Computed values

r²SCAN predicts that the (001) surface of TiV5W6 [Immm] (19.5 Å film) has a specific surface energy of 3.10 J m-2.
GGA-PBEsol predicts that the (001) surface plane of FrGaS2 [C2/c, no. 15] (5.4 Å film) has an E_vac − E_VBM of 4.80 eV.